Simulation summary

TaSiAs (space group P4/nmm) by the bands' velocities (r2SCAN, with PBEsol's spin-orbit correction) => r2SCAN plasma energy including any spin-orbit correction 2.22 eV